Calculated properties

Ba<sub>3</sub>CrO<sub>6</sub> (barium chromium oxide) in Cmc2<sub>1</sub> by HSE06 hybrid DFT -> calculated E<sub>g</sub> (direct) 1.87 eV
Pt<sub>5</sub>SnP (platinum tin phosphide) in P4/mmm by r2SCAN meta-GGA -> bulk modulus B 220 GPa